{"formula": "MnBO3", "sg": "C2/c", "case": "at 600 K", "xc": "r²SCAN+U", "lattice thermal conductivity (a) [W/(m K)]": 5.9, "lattice thermal conductivity (b) [W/(m K)]": 10, "lattice thermal conductivity (c) [W/(m K)]": 4.0}
{"formula": "CdZnSi2As4", "sg": "I-4", "case": "at 600 K", "xc": "r2SCAN", "lattice thermal conductivity [W/(m K)]": 4.9, "isotopically pure lattice thermal conductivity [W/(m K)]": 5.0, "lattice thermal conductivity in 100 nm grains [W/(m K)]": 2.6, "lattice thermal diffusivity [mm²/s]": 2.8, "isochoric heat capacity [MJ/(m³ K)]": 1.78, "heat capacity weighted anharmonic linewidth percent of frequency": 1.6}
{"formula": "SbO(PO4)", "sg": "C2/c", "case": "at 300 K", "xc": "r2SCAN", "lattice thermal conductivity (a) [W/(m K)]": 6.1, "lattice thermal conductivity (b) [W/(m K)]": 5.2, "lattice thermal conductivity (c) [W/(m K)]": 8.6}
{"formula": "CaCl2-type CaBr2", "sg": "Pnnm", "case": "at 300 K", "xc": "r²SCAN+rVV10", "lattice thermal conductivity (a) [W/(m K)]": 1.4, "lattice thermal conductivity (b) [W/(m K)]": 1.6, "lattice thermal conductivity (c) [W/(m K)]": 1.7}
{"formula": "sodium strontium gallium phosphide (Na3Sr3GaP4)", "sg": "P63mc", "case": "at 300 K", "xc": "r²SCAN+rVV10", "lattice thermal conductivity [W/(m K)]": 1.5, "isotopically pure lattice thermal conductivity [W/(m K)]": 1.5, "lattice thermal conductivity in 100 nm grains [W/(m K)]": 1.1, "lattice thermal diffusivity [mm²/s]": 0.98, "isochoric heat capacity [MJ/(m³ K)]": 1.54, "heat capacity weighted anharmonic linewidth percent of frequency": 3.2}
{"formula": "CoRu3 intermetallic", "sg": "P-6m2", "case": "at 600 K", "xc": "r2SCAN", "remark": "metallic, and in good metals electrons carry most of the heat; by PBEsol, their part is 75 W/(m K) at 300 K; the lattice part leaves out scattering by electrons, so may be too high", "lattice thermal conductivity [W/(m K)]": 7.9, "isotopically pure lattice thermal conductivity [W/(m K)]": 8.7, "lattice thermal conductivity in 100 nm grains [W/(m K)]": 6.9, "lattice thermal diffusivity [mm²/s]": 2.5, "isochoric heat capacity [MJ/(m³ K)]": 3.14, "heat capacity weighted anharmonic linewidth percent of frequency": 1.2}
{"formula": "sodium cobalt oxide (Na3CoO3)", "sg": "P-1", "case": "at 300 K", "xc": "r²SCAN+U", "lattice thermal conductivity (a) [W/(m K)]": 2.8, "lattice thermal conductivity (b) [W/(m K)]": 3.2, "lattice thermal conductivity (c) [W/(m K)]": 3.0}
{"formula": "K2SiP2", "sg": "Ibam", "case": "at 600 K", "xc": "r²SCAN+rVV10", "lattice thermal conductivity (a) [W/(m K)]": 0.89, "lattice thermal conductivity (b) [W/(m K)]": 0.80, "lattice thermal conductivity (c) [W/(m K)]": 2.4}
{"formula": "SrNi2TeO6", "sg": "R3", "case": "at 600 K", "xc": "r²SCAN+U", "lattice thermal conductivity (a) [W/(m K)]": 2.7, "lattice thermal conductivity (b) [W/(m K)]": 2.7, "lattice thermal conductivity (c) [W/(m K)]": 2.1}
{"formula": "Ca2Ge3O8", "sg": "C2/m", "case": "at 300 K", "xc": "r2SCAN", "lattice thermal conductivity (a) [W/(m K)]": 7.4, "lattice thermal conductivity (b) [W/(m K)]": 6.1, "lattice thermal conductivity (c) [W/(m K)]": 10}
{"formula": "strontium calcium copper fluoride (SrCa2CuF8)", "sg": "P-1", "case": "at 300 K", "xc": "r2SCAN", "lattice thermal conductivity [W/(m K)]": 1.8, "isotopically pure lattice thermal conductivity [W/(m K)]": 1.8, "lattice thermal conductivity in 100 nm grains [W/(m K)]": 1.6, "lattice thermal diffusivity [mm²/s]": 0.68, "isochoric heat capacity [MJ/(m³ K)]": 2.62, "heat capacity weighted anharmonic linewidth percent of frequency": 6.3}
{"formula": "Gd2SnS5", "sg": "Pbam", "case": "at 300 K", "xc": "r2SCAN", "lattice thermal conductivity (a) [W/(m K)]": 2.4, "lattice thermal conductivity (b) [W/(m K)]": 3.2, "lattice thermal conductivity (c) [W/(m K)]": 4.5}
{"formula": "cadmium aluminum oxide (CdAl4O7)", "sg": "C2/c", "case": "at 300 K", "xc": "r2SCAN", "lattice thermal conductivity [W/(m K)]": 8.4, "isotopically pure lattice thermal conductivity [W/(m K)]": 8.5, "lattice thermal conductivity in 100 nm grains [W/(m K)]": 5.2, "lattice thermal diffusivity [mm²/s]": 3.7, "isochoric heat capacity [MJ/(m³ K)]": 2.28, "heat capacity weighted anharmonic linewidth percent of frequency": 1.2}
{"formula": "AgSbTeO6", "sg": "P-31c", "case": "at 300 K", "xc": "r2SCAN", "lattice thermal conductivity (a) [W/(m K)]": 5.6, "lattice thermal conductivity (b) [W/(m K)]": 5.6, "lattice thermal conductivity (c) [W/(m K)]": 1.1}
{"formula": "sodium platinum selenide (Na2PtSe2)", "sg": "Cmc21", "case": "at 300 K", "xc": "r2SCAN", "lattice thermal conductivity [W/(m K)]": 1.9, "isotopically pure lattice thermal conductivity [W/(m K)]": 2.0, "lattice thermal conductivity in 100 nm grains [W/(m K)]": 1.6, "lattice thermal diffusivity [mm²/s]": 1.1, "isochoric heat capacity [MJ/(m³ K)]": 1.76, "heat capacity weighted anharmonic linewidth percent of frequency": 4.1}
{"formula": "monoclinic Cu2SiS3", "case": "at 300 K", "xc": "r2SCAN", "lattice thermal conductivity (a) [W/(m K)]": 4.9, "lattice thermal conductivity (b) [W/(m K)]": 4.3, "lattice thermal conductivity (c) [W/(m K)]": 4.8, "experiment": "thermal conductivity = 1.2 W/(m K) (low-temperature allotrope, polycrystal, 298 K)"}
{"formula": "yttrium tungsten nitride (YWN3)", "sg": "Ama2", "case": "at 300 K", "xc": "r2SCAN", "lattice thermal conductivity (a) [W/(m K)]": 10, "lattice thermal conductivity (b) [W/(m K)]": 4.6, "lattice thermal conductivity (c) [W/(m K)]": 3.5}
{"formula": "Ba4Cu2O7", "sg": "P21/c", "case": "at 600 K", "xc": "r2SCAN", "lattice thermal conductivity (a) [W/(m K)]": 2.1, "lattice thermal conductivity (b) [W/(m K)]": 1.9, "lattice thermal conductivity (c) [W/(m K)]": 2.0}
{"formula": "sodium tin selenide (Na4SnSe4)", "sg": "P-421c", "case": "at 300 K", "xc": "r²SCAN+rVV10", "lattice thermal conductivity [W/(m K)]": 0.87, "isotopically pure lattice thermal conductivity [W/(m K)]": 0.88, "lattice thermal conductivity in 100 nm grains [W/(m K)]": 0.73, "lattice thermal diffusivity [mm²/s]": 0.58, "isochoric heat capacity [MJ/(m³ K)]": 1.50, "heat capacity weighted anharmonic linewidth percent of frequency": 4.2}
{"formula": "cesium holmium sulfide (CsHoS2)", "sg": "R-3m", "case": "at 600 K", "xc": "r²SCAN+rVV10", "lattice thermal conductivity (a) [W/(m K)]": 2.1, "lattice thermal conductivity (b) [W/(m K)]": 2.1, "lattice thermal conductivity (c) [W/(m K)]": 1.4}
{"formula": "ScOBr", "sg": "Pmmn", "case": "at 300 K", "xc": "r²SCAN+rVV10", "lattice thermal conductivity [W/(m K)]": 6.1, "isotopically pure lattice thermal conductivity [W/(m K)]": 6.1, "lattice thermal conductivity in 100 nm grains [W/(m K)]": 4.9, "lattice thermal diffusivity [mm²/s]": 3.5, "isochoric heat capacity [MJ/(m³ K)]": 1.73, "heat capacity weighted anharmonic linewidth percent of frequency": 2.7}
{"formula": "WMo3Te2Se6", "sg": "P-6m2", "case": "at 300 K", "xc": "r²SCAN+rVV10", "lattice thermal conductivity [W/(m K)]": 28, "isotopically pure lattice thermal conductivity [W/(m K)]": 30, "lattice thermal conductivity in 100 nm grains [W/(m K)]": 12, "lattice thermal diffusivity [mm²/s]": 16, "isochoric heat capacity [MJ/(m³ K)]": 1.76, "heat capacity weighted anharmonic linewidth percent of frequency": 0.33}
{"formula": "CaV(CO3)2", "sg": "R-3", "case": "at 300 K", "xc": "r²SCAN+U", "lattice thermal conductivity [W/(m K)]": 7.3, "isotopically pure lattice thermal conductivity [W/(m K)]": 7.4, "lattice thermal conductivity in 100 nm grains [W/(m K)]": 5.4, "lattice thermal diffusivity [mm²/s]": 3.1, "isochoric heat capacity [MJ/(m³ K)]": 2.35, "heat capacity weighted anharmonic linewidth percent of frequency": 1.6}
{"formula": "SrCaZnSbP", "sg": "Cmc21", "case": "at 300 K", "xc": "r²SCAN+rVV10", "lattice thermal conductivity [W/(m K)]": 1.8, "isotopically pure lattice thermal conductivity [W/(m K)]": 1.8, "lattice thermal conductivity in 100 nm grains [W/(m K)]": 1.3, "lattice thermal diffusivity [mm²/s]": 1.2, "isochoric heat capacity [MJ/(m³ K)]": 1.45, "heat capacity weighted anharmonic linewidth percent of frequency": 2.1}